[HSE12s] Sc4Ta2O11 (P-1): calculated smallest direct gap = 5.536 eV